Computed values

Calculations on HfS8Sn3 (space group R-3m) (under biaxial strain of +1% in the (0001) plane) with PET-OMAD-S (machine-learned potential) yield an E(ε) − E(0) of 1.442 meV per atom and an average in-plane normal stress (+ tensile, − compressive) of 0.964 GPa. Calculations on SiTa2V3 (space group P63/mmc) (biaxially strained by +4.5% in the (0001) plane, cell otherwise fixed) with SevenNet-0 (machine-learned potential) yield an E(ε) − E(0) of 71.83 meV per atom and an average in-plane normal stress (+ tensile, − compressive) of 14.96 GPa.